1. W2SeS2Te [Cm], -0.5% uniaxial deformation along [001]: HSE12s computed band gap 0.8 eV